Calculated properties

With rev-vdW-DF2, we obtain for NaB₁₃C₂ [#74] an E_form of -0.17 eV per atom.
With r2SCAN+rVV10 with HSE06 band edges, we obtain for Pm-3m TbMg(110) on P42/nmc ZrO2(101), fit 3 (remark: this method failed a lab check: a barrier's change between two metals on one substrate; 4f levels left out) a φ_Bn of 0.897 eV and a φ_Bp of 4.80 eV.